{"compound": "Sn₃VO₅", "space_group": "P2₁/c, monoclinic", "method": "DFT-r2SCAN", "calculated minimum direct energy gap [eV]": 0.24}
{"compound": "YAg₂ScO₄", "space_group": "P3̄1m, trigonal", "method": "DFT-r2SCAN", "calculated bandgap energy [eV]": 2.72}
{"compound": "Cu₃GeSi₂O₉", "space_group": "Pmma, orthorhombic", "method": "r²SCAN+U", "V/N [Å³/atom]": 11.7}
{"compound": "Ti₃NbP₅", "space_group": "R3m, rhombohedral", "method": "r²SCAN+rVV10", "ρ [g/cm^3]": 4.42, "energy above the convex hull of competing phases [meV/atom]": 163, "energy of cohesion [eV/atom]": 5.35, "total density of states (TDOS) at E_F [per eV per atom]": 0.57}
{"compound": "Ba₂CrMn₂P₂O₂", "space_group": "P4/mmm, tetragonal", "method": "DFT-HSE06", "calculated minimum direct energy gap [eV]": 1.22}
{"compound": "ZnScGaZrN₄", "space_group": "P3m1, trigonal", "method": "DFT-r2SCAN", "V/N [Å³/atom]": 11.8}
{"compound": "CdGa2SnAs4", "space_group": "I-42m", "method": "r²SCAN+rVV10", "G [GPa]": 34, "elastic modulus [GPa]": 87}
{"compound": "Ta₂MnCo₃", "space_group": "P6₃/mmc, hexagonal", "method": "r²SCAN+rVV10", "magnetic moment per atom [Bohr magnetons per atom]": 0.00}